Task: estimate the PBEsol result for the Cu-Ir-In compound CuIr3In8 (Pm-3m, cubic).
Answer: electronic density of states near the Fermi level (within about 0.4 eV) 0.460 states/eV per atom, ω_max(Γ) of the simulation cell 175.3 cm-1 and mixing energy relative to IrIn2 and CuIn2 in the Fm-3m structure -2.026 meV per atom

Task: estimate the optB88-vdW result for the V_Sc^{0} defect (next to 6 N) in SnSc3CN (P-3m1, trigonal) (36-atom simulation cell) (remark: doubtful).
Answer: electronic density of states near the Fermi level (within about 0.4 eV) 0.351 states/eV per atom

Q: What does HSE06 give for TiB2 (P-3m1)?
A: The electronic density of states near the Fermi level (within about 0.4 eV) is 0.107 states/eV per atom.

Task: estimate the HSE06 result for the In_Mg defect in Ca-Mg-Cu compound CaMgCu (P2_1/c, monoclinic) (sublattice concentration 1/8).
Answer: electronic density of states near the Fermi level (within about 0.4 eV) 0.457 states/eV per atom

Q: What does PBEsol give for the Ag-Au-Sn compound AgAuSn2 (Pnnm, orthorhombic)?
A: The electronic density of states near the Fermi level (within about 0.4 eV) is 0.344 states/eV per atom and the mixing energy relative to AuSn and AgSn in the P63/mmc structure is -10.50 meV per atom.

Q: What does r²SCAN give for the Sr-Y-Co compound SrY3Co (R-3m, rhombohedral)?
A: The electronic density of states near the Fermi level (within about 0.4 eV) is 1.188 states/eV per atom.

Task: estimate the HLE17 result for the Mg-Pt-Bi compound Mg8Pt2Bi3 (Cmmm, orthorhombic).
Answer: electronic density of states near the Fermi level (within about 0.4 eV) 0.311 states/eV per atom

Q: What does TASK give for the Sb_Hf defect in rock-salt hafnium mononitride (sublattice concentration 1/27)?
A: The electronic density of states near the Fermi level (within about 0.4 eV) is 0.268 states/eV per atom.